[DFT-PBEsol] Y4FeGa12 (Im-3m), neutral interstitial Y (Y_i), supercell of 34 atoms: DOS within ~0.4 eV of EF = 0.405 states/eV per atom, highest spin magnetic moment among all atomic sites = 0.000 μ_B
[DFT (LDA)] Cu3FeS4 (I-42m): DOS within ~0.4 eV of EF = 0.632 states/eV per atom, spin polarisation of the electronic states near the Fermi level = 20.89 %, highest spin magnetic moment among all atomic sites = 2.738 μ_B
[r2SCAN+SOC] In3Se (R-3m), I substituting for Se, 1 in 7: DOS within ~0.4 eV of EF = 0.378 states/eV per atom
[DFT (LDA)] Ni3GeSe4 (I-42m): DOS within ~0.4 eV of EF = 0.774 states/eV per atom